Computed values

We ran DFT (r2SCAN) on Sc6SiAs2Se3 [C2/m] and found that its real permittivity ε′ at 633 nm is 6.5 and its ε″(633 nm) is 10. When BiCuO(AsO4) [P-1] is calculated with DFT (r2SCAN), the me* at 8° from a is 3.9 m₀, the me* (16° from c*) is 16 m₀ and the me* (20° from [01−1]) is 21 m₀.